Crystal & Symmetry & Theory & Real part of the refractive index for E ∥ a at 589 nm & Refractive index n along [010] at λ = 589 nm & Refractive index for 589 nm light polarised parallel to the c-axis \\
\hline
RbKAs2P & Fmmm & r2SCAN+rVV10 shifted to the HSE06 gap & 2.49 & 1.90 & 2.44 \\